## CdRh2S4 (Fd-3m)
r²SCAN results
me*: 0.36 m_0